Calculated properties

crystal & space group & theory & result \\
\hline
CrMnCo2 & P4/mmm & r2SCAN & intraband plasma frequency 3.53 eV; Fermi-surface rms average of vF 2.42 ×10⁵ m/s; ρ0λ product 11.1 ×10⁻¹⁶ Ω m²; smallest intraband plasma frequency 3.48 eV; maximum plasma energy ħω_p 3.56 eV; ρλ product along the best axis 10.7 ×10⁻¹⁶ Ω m² \\
WCrIr6 & P-6m2 & r2SCAN & intraband plasma frequency 5.12 eV; Fermi-surface rms average of vF 4.82 ×10⁵ m/s; ρ0λ product 9.83 ×10⁻¹⁶ Ω m²; smallest intraband plasma frequency 4.76 eV; maximum plasma energy ħω_p 5.78 eV; ρλ product along the best axis 7.39 ×10⁻¹⁶ Ω m² \\
tetragonal Ac2MnScO6 & P4/mmm, No. 123 & r2SCAN+U & intraband plasma frequency 2.05 eV; Fermi-surface rms average of vF 6.19 ×10⁵ m/s; ρ0λ product 73.8 ×10⁻¹⁶ Ω m²; smallest intraband plasma frequency 0.90 eV; maximum plasma energy ħω_p 2.43 eV; ρλ product along the best axis 53.4 ×10⁻¹⁶ Ω m² \\
hexagonal CaPd4In6 & P-6m2, No. 187 & r2SCAN & intraband plasma frequency 5.27 eV; Fermi-surface rms average of vF 8.07 ×10⁵ m/s; ρ0λ product 15.2 ×10⁻¹⁶ Ω m²; smallest intraband plasma frequency 4.37 eV; maximum plasma energy ħω_p 6.72 eV; ρλ product along the best axis 10.2 ×10⁻¹⁶ Ω m² \\
tetragonal SrPt2In7 & I4/mmm, No. 139 & r2SCAN & intraband plasma frequency 5.53 eV; Fermi-surface rms average of vF 7.81 ×10⁵ m/s; ρ0λ product 13.6 ×10⁻¹⁶ Ω m²; smallest intraband plasma frequency 4.41 eV; maximum plasma energy ħω_p 6.01 eV; ρλ product along the best axis 11.7 ×10⁻¹⁶ Ω m² \\
CoRh2Pd & R3m & r2SCAN & intraband plasma frequency 5.94 eV; Fermi-surface rms average of vF 4.40 ×10⁵ m/s; ρ0λ product 6.67 ×10⁻¹⁶ Ω m²; smallest intraband plasma frequency 3.02 eV; maximum plasma energy ħω_p 6.96 eV; ρλ product along the best axis 4.90 ×10⁻¹⁶ Ω m² \\
YNi9Cu2 & P4/mbm & r2SCAN & intraband plasma frequency 3.55 eV; Fermi-surface rms average of vF 3.21 ×10⁵ m/s; ρ0λ product 15.7 ×10⁻¹⁶ Ω m²; smallest intraband plasma frequency 2.89 eV; maximum plasma energy ħω_p 4.60 eV; ρλ product along the best axis 9.00 ×10⁻¹⁶ Ω m² \\
rhombohedral PdPt3Sb8 & R-3, No. 148 & r2SCAN & intraband plasma frequency 1.57 eV; Fermi-surface rms average of vF 4.02 ×10⁵ m/s; ρ0λ product 84.7 ×10⁻¹⁶ Ω m²; smallest intraband plasma frequency 1.53 eV; maximum plasma energy ħω_p 1.65 eV; ρλ product along the best axis 79.4 ×10⁻¹⁶ Ω m² \\
cubic HfIr7 & Fm-3m, No. 225 & r2SCAN & intraband plasma frequency 7.36 eV; Fermi-surface rms average of vF 6.61 ×10⁵ m/s; ρ0λ product 6.67 ×10⁻¹⁶ Ω m² \\
orthorhombic Y6Mg5Zn & Cmmm, No. 65 & r2SCAN & intraband plasma frequency 3.00 eV; Fermi-surface rms average of vF 2.85 ×10⁵ m/s; ρ0λ product 17.1 ×10⁻¹⁶ Ω m²; smallest intraband plasma frequency 2.92 eV; maximum plasma energy ħω_p 3.09 eV; ρλ product along the best axis 15.9 ×10⁻¹⁶ Ω m² \\
tetragonal Mg4AuGa & P4/mmm, No. 123 & r2SCAN & intraband plasma frequency 5.83 eV; Fermi-surface rms average of vF 7.84 ×10⁵ m/s; ρ0λ product 12.2 ×10⁻¹⁶ Ω m²; smallest intraband plasma frequency 5.22 eV; maximum plasma energy ħω_p 6.12 eV; ρλ product along the best axis 11.2 ×10⁻¹⁶ Ω m² \\
tetragonal V2CuAl & I4/mmm, No. 139 & r2SCAN & intraband plasma frequency 3.69 eV; Fermi-surface rms average of vF 3.72 ×10⁵ m/s; ρ0λ product 14.2 ×10⁻¹⁶ Ω m²; smallest intraband plasma frequency 3.37 eV; maximum plasma energy ħω_p 3.84 eV; ρλ product along the best axis 14.0 ×10⁻¹⁶ Ω m² \\
tetragonal LaPtIn3 & I4mm, No. 107 & r2SCAN & intraband plasma frequency 4.76 eV; Fermi-surface rms average of vF 6.88 ×10⁵ m/s; ρ0λ product 15.4 ×10⁻¹⁶ Ω m²; smallest intraband plasma frequency 4.30 eV; maximum plasma energy ħω_p 4.97 eV; ρλ product along the best axis 14.2 ×10⁻¹⁶ Ω m² \\
rhombohedral Ni3Ir2 & R-3m, No. 166 & r2SCAN & intraband plasma frequency 6.36 eV; Fermi-surface rms average of vF 4.36 ×10⁵ m/s; ρ0λ product 6.35 ×10⁻¹⁶ Ω m²; smallest intraband plasma frequency 4.95 eV; maximum plasma energy ħω_p 6.95 eV; ρλ product along the best axis 5.45 ×10⁻¹⁶ Ω m² \\
tetragonal ZrVPd6 & P4/mmm, No. 123 & r2SCAN & intraband plasma frequency 3.44 eV; Fermi-surface rms average of vF 5.03 ×10⁵ m/s; ρ0λ product 23.8 ×10⁻¹⁶ Ω m²; smallest intraband plasma frequency 3.18 eV; maximum plasma energy ħω_p 3.56 eV; ρλ product along the best axis 22.4 ×10⁻¹⁶ Ω m² \\
cubic PtCuAgIn & F-43m, No. 216 & r2SCAN & intraband plasma frequency 8.09 eV; Fermi-surface rms average of vF 11.5 ×10⁵ m/s; ρ0λ product 8.64 ×10⁻¹⁶ Ω m² \\